First-principles data

We ran r2SCAN on intermetallic Pt6AlIn (P4/mmm) (P4/mmm site ordering, fraction of unlike pairs = 33%) and found that its average volume per atom is 15.4 Å³/atom.